Calculated properties

GaN, Fe–N defect pair (Fe<sub>Ga</sub>–N<sub>i</sub>), charge +2, spin 2, about C1 symmetry by r2SCAN on HSE06 geometries (remark: may be spin-contaminated) => total iron spin population 3.54 electrons, total gallium spin population 0.07 electrons, total nitrogen spin population 0.38 electrons
β-Ga<sub>2</sub>O<sub>3</sub>, Fe–Sn defect pair (Fe<sub>Ga</sub>–Sn<sub>Ga</sub>), charge +1, spin 5/2, on the Ga site with 6 O at a mean 2.00 Å and the Ga site with 6 O at a mean 2.00 Å, about C1 symmetry by PBEsol on HSE06 geometries => total iron spin population 4.05 electrons, total gallium spin population 0.06 electrons, total oxygen spin population 0.89 electrons, total tin spin population 0.00 electrons